DFT results

Crystal  Space group  System  Method  Remark  Work function Φ [eV]
Hf2Ge  I4/mcm  (101) surface, 10.2 Å film  SCAN  -  3.58
cubic HfCu2In  Fm-3m, no. 225  (110) slab, 4.5 Å film  BEEF-vdW  -  4.32
hexagonal Pt2Te  P63/mmc, no. 194  (0001) slab, 13.0 Å film  PBEsol  -  5.06
RhSn2  Fm-3m  (111) surface, 10.9 Å film  r2SCAN  -  4.52
Sc3Ru2Ir  -  (10-10) slab, about 8 Å thick ({211} on the underlying cubic axes)  MS-PBEl  -  3.59
Ba3Pd7In2  -  (100) film, about 14 Å thick (on the ordered crystal's own axes), with Ga for the outermost In  r2SCAN  doubtful: a label or description may not fit the structure that was computed  3.30
La2RhSn4  Amm2  (010) surface, 11.5 Å film  optB88-vdW  doubtful: the cell's symmetry or starting geometry may have kept it from a lower structure  3.85
monoclinic In2Au2Sn  P21/m, no. 11  (010) slab, 9.4 Å film  r2SCAN+SOC  -  4.46
orthorhombic NbVMo3  Cmcm, no. 63  (001) slab, 4.4 Å film  r2SCAN+D3(BJ)-ATM  -  4.49
tetragonal RuPtNi2  P4/mmm, no. 123  (110) slab, 5.6 Å film  r2SCAN  -  5.08
tetragonal OsO2Cl2  I4/mmm, no. 139  2D slab, 2 layers  rMS-RPBEl  doubtful  6.97
Au2SnBi  P-6m2  (11-20) surface, 8.9 Å film  BLYP  -  4.09
tetragonal Ir2PtNiAl4  P4mm, no. 99  (110) slab, 4.2 Å film  HSE06  -  4.99
hexagonal ZrPdAg  P63/mmc, no. 194  (10-10) slab, 12.3 Å film  SCAN+rVV10  -  3.43
TiPt  P4/mmm  (110) surface, 13.8 Å film  HSE06  -  4.32
YCu2Si2  -  (100) slab, about 8 Å thick, with Au for the outermost Cu  LDA  -  4.45
orthorhombic TaAu5  Amm2, no. 38  (010) slab, 7.0 Å film  r2SCAN  -  4.88
Zr2CoGa3  -  (10-10) slab, about 9 Å thick (on the ordered crystal's own axes), with Si for the outermost Ga  PBEsol  -  3.66
monoclinic NiPSe3  C2/m, no. 12  2D slab, 1 layer  GAM  not the ground state  4.92
ScV4Ru5  P4/mmm  (110) surface, 8.5 Å film  HSE06  -  4.59
orthorhombic CaNiIn2  Cmcm, no. 63  (001) slab, 7.5 Å film  HSEsol  -  3.94
Mg8Rh2Au  C2/m  (001) surface, 18.5 Å film  LDA  -  3.27
SbP5  P21/m  (001) surface, 16.3 Å film  PBEsol  -  4.79
tetragonal Gd2Pd2In  P4/mbm, no. 127  (100) slab, 3.8 Å film  HSE06  -  2.88
TaSSe  -  neutral selenium vacancy defect in a sheet, 36-atom cell  optB88-vdW  doubtful  5.69
trigonal Y3Ag2Al  P-3m1, no. 164  (10-10) slab, 13.1 Å film  rev-vdW-DF2  -  3.30
LaPdSb2  -  (100) slab, about 9 Å thick  rev-vdW-DF2  -  3.86
cubic AgInBi  F-43m, no. 216  (110) slab, 9.6 Å film  PBEsol  -  4.14
tetragonal RuCo2Ni2Al5  P4mm, no. 99  (110) slab, 8.2 Å film  HSE12s  doubtful  4.80
tetragonal PtAu  P4/nmm, no. 129  (101) slab, 10.6 Å film  HSE12s  -  5.28
tetragonal Sc4FeAl3  P4/mmm, no. 123  (110) slab, 6.8 Å film  r2SCAN  -  4.01
tetragonal HfTi4N4  I4/m, no. 87  (001) slab, 4.2 Å film  PBEsol  -  2.80